First-principles data

Task: estimate the r2SCAN meta-GGA result for D1a WNi$_{4}$ (absolute temperature 600 K) (remark: metallic, and in good metals electrons carry most of the heat; by r2SCAN, their part is 28 W/(m K) at 300 K; the lattice part leaves out scattering by electrons, so may be too high).
Answer: κ$_{ph}$ ∥ a 5.2 W/m-K, κ$_{L}$ along b 5.2 W/m-K and lattice part of the thermal conductivity along c 5.7 W/m-K